Simulation summary

the RPA on a reaction (on r²SCAN's orbitals) gives hexagonal Co3Ir in P6_3/mmc (reaction: uptake_S) an energy released on reaction with solid S (RPA) of 0.86 eV per S atom.
DFT (r2SCAN) predicts that trigonal CoNi3Sn4 in P-3m1 has a formation enthalpy of -0.1 eV per atom.
r²SCAN+rVV10 predicts that tetragonal Li2CdSiTe4 in I-42m has a formation enthalpy of -0.6 eV per atom.
hybrid DFT (HSE06) predicts that hexagonal Li2Tc2N3H in P6_3/mmc has a calculated density of 5.88 g/cc and a decomposition energy ΔE_d (compound minus competing phases) of 240 meV/atom.
DFT (r2SCAN) gives tetragonal Y2MoO5 in P4_2/m a calculated band gap of 0.5 eV.
DFT (r2SCAN) predicts that InSn3Sb in C2/m has a formation enthalpy of 0.0 eV per atom.
DFT (r2SCAN) predicts that Li5Cu14Au4As2Cl3 in P4/mmm has a mean atomic volume of 14 Å3/atom.
DFT (r2SCAN) predicts that monoclinic WO2 in P2_1/m (spin-paired calculation) has a calculated band gap of 0.0 eV.
r²SCAN+U predicts that orthorhombic KCeCl3 in Pnma (remark: not an altermagnet) has a spin polarisation of the current along its most favourable direction of 0.00 %, a max. AM spin splitting of 0.00 eV and an average altermagnetic (AM) splitting of opposite-spin bands of 0.000 eV.
DFT (r2SCAN) predicts that orthorhombic CmCoSi in Pnma has a shear modulus μ of 64 GPa and an elastic modulus of 158 GPa.
hybrid DFT (HSE06) predicts that rhombohedral ZnGe(NH3)2S3 in R3 has a calculated band gap of 3.4 eV.
rev-vdW-DF2 predicts that monoclinic GeTeSe in P2_1/m has a mean atomic volume of 27 Å3/atom.
DFT (r2SCAN) gives murdochite-type PbCu6O8 a spin polarisation of the current along its most favourable direction of 0.00 %, a max. AM spin splitting of 0.00 eV, an average altermagnetic (AM) splitting of opposite-spin bands of 0.000 eV and a stabilization energy of the best altermagnetic state over the best non-altermagnetic state of -0.9 meV per magnetic atom.
r²SCAN+rVV10 predicts that orthorhombic Zn3Sb2P4 in Pna2_1 has a calculated density of 4.58 g/cc, a decomposition energy ΔE_d (compound minus competing phases) of 86 meV/atom and a cohesive energy per atom of 2.90 eV per atom.
r²SCAN+rVV10 predicts that triclinic Ga2O2(SeO3) in P-1 has a calculated density of 4.62 g/cc, a decomposition energy ΔE_d (compound minus competing phases) of 29 meV/atom and a cohesive energy per atom of 4.48 eV per atom.
r²SCAN+U predicts that tetragonal Mg30CoAlO32 in P4/mmm (remark: the magnetic order is undecided) has a largest atom-resolved magnetic moment of 1.83 μ_B, a magnetization of 0.04 T and a ferromagnetic stabilization energy relative to the lowest competing magnetic order of 0.0 meV per magnetic atom.
DFT (r2SCAN) predicts that monoclinic W2RuSi3 in P2_1 has a decomposition energy ΔE_d (compound minus competing phases) of 64 meV/atom and a D(E_F) of 0.42 per eV per atom.
r²SCAN+rVV10 gives tetragonal Co2Sc2Se5 in I4/mmm a formation enthalpy of -0.9 eV per atom.
DFT (r2SCAN) predicts that Ru2WO6 in P2/c has a total magnetic moment per atom of 0.0 Bohr magnetons per atom.
r²SCAN+rVV10 gives hexagonal Cu2TiSeO6 in P6_322 a calculated density of 5.27 g/cc, a decomposition energy ΔE_d (compound minus competing phases) of 294 meV/atom, a cohesive energy per atom of 4.59 eV per atom and a D(E_F) of 0.12 per eV per atom.
DFT (r2SCAN) predicts that orthorhombic BaHfAg4 in Pmma has a calculated density of 8.36 g/cc, a decomposition energy ΔE_d (compound minus competing phases) of 29 meV/atom, a cohesive energy per atom of 3.47 eV per atom and a D(E_F) of 0.44 per eV per atom.
DFT (r2SCAN) gives monoclinic Hf2Sn4Nb2O13 in P2_1 a mean atomic volume of 15 Å3/atom.
r²SCAN+U predicts that orthorhombic NaCr2OF5(100) surface in Pmc2_1 has a specific surface energy of 0.9 J m-2.
r²SCAN+rVV10 predicts that Zn3SnO5 in Pmn21 has a calculated density of 6.23 g/cc and a cohesive energy per atom of 4.27 eV per atom.